First-principles data

Crystal & Case & Theory & Remark & Quadrupole coupling C_Q of ⁷¹Ga [MHz] \\
\hline
amorphous InGaZnO4 (cooled at 270 K/ps) & Ga atom (bonded to 4 O; to 5 O without the defect; 2.81 Å from the defect) at interstitial H (charge -1; as a hydroxyl; nearest metals Ga at 2.5 Å, Ga at 2.6 Å, Zn at 2.6 Å, In at 2.7 Å and Ga at 2.8 Å) & LAK on r2SCAN geometries & such values missed their lab check; a learned potential made the glass; it may ionize in a larger cell; metals trap two of the electrons, and in HSE06 such forms are almost never as stable as charge +1; includes a lasting rearrangement of the glass & -15.5 \\